- Ca2PbTeO6 (space group R3, #146): hybrid DFT (HSE06) calculated minimum direct band gap 3.97 eV, calculated energy gap including spin-orbit interaction 3.69 eV, calculated SOC-corrected minimum direct gap 3.82 eV
- Sc2Mg2CuAu2Zn (space group P-4m2, #115): DFT (r2SCAN) σ_abs/V for a small spherical nanoparticle in water at λ = 400–700 nm 28 μm²/μm³, σ_abs/V for a small spherical nanoparticle in water at λ = 700–1350 nm 4.3 μm²/μm³
- Cs3SnBr7 (space group P4/mbm, #127): r²SCAN+rVV10 formation energy from the elements -1.51 eV per atom
- Y4PtAg3 (space group Pmm2, #25): DFT (r2SCAN) Y-4d N(EF) per eV per Y atom 0.95, Pt-5d N(EF) per eV per Pt atom 0.092, Ag-4d N(EF) per eV per Ag atom 0.037